Simulation summary

Crystal; Space group; Case; Functional; Remark; Result
VAu; P2/m, monoclinic; -; DFT-HSE06; -; volume per atom 15.0 Å3/atom
MgHgSe₂; R3m, rhombohedral; -; DFT-r2SCAN; -; volume per atom 27.9 Å3/atom
In₄Al₃P₆Sb; Cm, monoclinic; [001]–[010] shear strain: +3%; DFT-r2SCAN; -; minimum optical phonon frequency ω_min at the Γ point (imaginary modes negative) 55.63 cm⁻¹
Hf3TiPd2; P4mm; -2.4% biaxial strain in the (001) plane; HSE12s; -; calculated energy gap 0.00 eV
ScNiAl₂; Cmcm, orthorhombic; -; DFT-r2SCAN; -; bulk modulus K 113 GPa
LiYPtSi; F4̄3m, cubic; -; vdW-DF-cx; -; volume per atom 16.6 Å3/atom
AgSbSn; I4mm, tetragonal; -; DFT-PBEsol; -; "DOS near E_F (about ±0.2 eV) 0.423 states/eV per atom; Drude plasma energy ħω_p averaged over directions 7.622 eV; basal-plane Drude plasma energy ħω_p 8.357 eV; Drude plasma energy ħω_p along the c axis 5.884 eV; orientation-averaged ρλ product 9.948 10⁻¹⁶ Ω m²; ab-plane ρ × λ 8.794 10⁻¹⁶ Ω m²"
TiCuAl₄; Cmmm, orthorhombic; -; r2SCAN+SOC; -; calculated energy gap 0.00 eV
CaNi₂Ga; P6₃/mmc, hexagonal; -; PET-OMat-S (machine-learned potential); -; volume per atom 17.9 Å3/atom
AgCu₈; I4/mmm, tetragonal; (001) in-plane biaxial strain of +2.4%, no out-of-plane cell relaxation; EAM (force field); -; minimum optical phonon frequency ω_min at the Γ point (imaginary modes negative) 53.04 cm⁻¹
Al₄BAs₅; R3m, rhombohedral; -; GFN1-xTB (tight binding); -; minimum optical phonon frequency ω_min at the Γ point (imaginary modes negative) 23.71 cm⁻¹
AuSbO₂; P2₁/m, monoclinic; -; DFT (LDA); -; formation energy from the elements -0.94 eV/atom
InScAl₂Sb₄; I4̄, tetragonal; -; DFT-r2SCAN; -; formation energy from the elements -0.33 eV/atom
In3AlP3N; Pmm2; -; DFT-HSE06; -; minimum optical phonon frequency ω_min at the Γ point (imaginary modes negative) 61.44 cm⁻¹
YSc₂InN₄; P4/mmm, tetragonal; (001) in-plane biaxial strain of +2%, no out-of-plane cell relaxation; SOGGA; doubtful; minimum optical phonon frequency ω_min at the Γ point (imaginary modes negative) -112.1 cm⁻¹
CaHP; Pnma, orthorhombic; -; DFT-r2SCAN; doubtful; ε_s 13.2
CoPd₂In₂; P3m1, trigonal; -; DFT-r2SCAN; -; calculated energy gap 0.00 eV
Zr₂Si₂TeSe; P4mm, tetragonal; (110)-plane biaxial strain: +1%; DFT-PBEsol; -; calculated energy gap 0.00 eV
La6BiS12; R-3; -; MACE-MPA-0 (machine-learned potential); -; minimum optical phonon frequency ω_min at the Γ point (imaginary modes negative) -131.2 cm⁻¹
CaRu₂S₅O; Cm, monoclinic; -; DFT-PBEsol; -; formation energy from the elements -0.78 eV/atom
SnPb₃Ge₈; Cm, monoclinic; -; DFT-r2SCAN; doubtful; mixing energy relative to SnGe₂ and PbGe₂ in the Imma structure 8.521 meV/atom
HfZr₂B₂; C2/m, monoclinic; -; optB88-vdW; -; volume per atom 17.0 Å3/atom
Ta₂W₃Ge; R3̄m, rhombohedral; -; MACE-MPA-0 (machine-learned potential); -; "G_H 86.88 GPa; Hill Young's modulus E_H 233.6 GPa; C11 381.7 GPa; C12 217.8 GPa; C13 163.6 GPa; C33 399.2 GPa"
KNaCa₂Cl₂Br₄; Amm2, orthorhombic; -; optB86b-vdW; -; mixing energy relative to KCaClBr₂ and NaCaClBr₂ in the Cmcm structure 2.616 meV/atom